First-principles data

1. rhombohedral Ti<sub>5</sub>V<sub>6</sub>O<sub>16</sub> (R-3m): r²SCAN+U modulus of rigidity 61 GPa, Young's modulus 163 GPa
2. O3-type sodium thiochromite (R-3m), (10-14) facet: r2SCAN E<sub>vac</sub> − E<sub>VBM</sub> 4.95 eV
3. tetragonal Fe<sub>2</sub>Ni<sub>2</sub>Ir (P4/nmm): r2SCAN theoretical density 11.60 g/cm^3, energy above the convex hull of competing phases 91 meV atom⁻¹, cohesive energy (E<sub>coh</sub>) 5.22 eV atom⁻¹, DOS at E<sub>F</sub> 0.62 per eV per atom
4. monoclinic Ti<sub>3</sub>Ta<sub>2</sub>C<sub>4</sub> (C2/m): r2SCAN incompressibility 234 GPa
5. orthorhombic BeAl<sub>2</sub>SnN<sub>4</sub> (Pmn2<sub>1</sub>): r²SCAN+rVV10 calculated energy band gap 3.04 eV
6. tetragonal Ba<sub>2</sub>TiVO<sub>6</sub> (I4<sub>1</sub>/amd), double counting: following, bands: r2scan, kelvin: 600: r²SCAN+DMFT at 600 K, paramagnetic paramagnetic DMFT band gap 0.0 eV, DMFT long-time local moment along one axis in the paramagnetic state, maximum over sites 0.74 Bohr magnetons, maximum DMFT instantaneous local moment √⟨m_z²⟩ 1.57 Bohr magnetons
7. Ti2WO7 (P-1), no spin: r²SCAN+rVV10 calculated energy band gap 2.56 eV
8. NbBe12 (Cmcm): r2SCAN cell volume per atom 8.7 Å^3/atom
9. orthorhombic NiWS<sub>4</sub> (Ibam): QSGW calculated energy band gap 2.80 eV
10. TlAlSe2 (C2/c): HSE06 calculated E<sub>g</sub>^dir 2.19 eV
11. TaMoMn4Al2 (P4/mmm): r2SCAN modulus of rigidity 70 GPa, Young's modulus 175 GPa
12. RbMnP (I4/mmm): r²SCAN+rVV10 cell volume per atom 32.1 Å^3/atom